According to r2SCAN+rVV10, a Ni atom (in C3NiO3; bonded to 3 C, and to O of the surface) of the adsorbed product of the step Ni(CO)4 → Ni(CO)3* + CO on surface-hydroxylated (0001) α-Al2O3 (areal density of bridging OH = 15.3 nm⁻²) (areal coverage of 0.73 per square nanometer) (remark: the product may have lower forms) has a Ni-C bond length (min) of 1.77 angstrom, a longest Ni–C bond length of 1.78 angstrom, an interatomic distance of the Ni-O bond (adsorbate to substrate) of 2.12 angstrom and a height h above the top non-H atom of the adsorbate-free slab of 2.2 angstrom.